{"compound": "Ru(0001) (bare) versus the hydroxylated monoclinic ZrO₂(1̄11) surface (4.5 bridging OH groups per nm²)", "system": "initial uptake of tricarbonyl(trimethylenemethane)ruthenium after the inhibitor acetic acid (100 Pa; a full layer wherever it stays), precursor pressure of 10 Pa", "method": "transition-state theory on optB88-vdW//r²SCAN+rVV10 (no better than guessing on published processes)", "remark": "r2SCAN+rVV10 missed its lab check on sticking probabilities; first steps on ideal surfaces, not a film's selectivity; this approach missed its lab check on selectivity; uptake on Ru(0001) is rough; uptake on ZrO2 may be too low", "log10 of the uptake rate ratio of Ru(0001) to ZrO₂ at 150 °C": -7.2, "log10 of the uptake rate ratio of Ru(0001) to ZrO₂ at 250 °C": -5.9, "log10 of the uptake rate ratio of Ru(0001) to ZrO₂ at 350 °C": -5.0}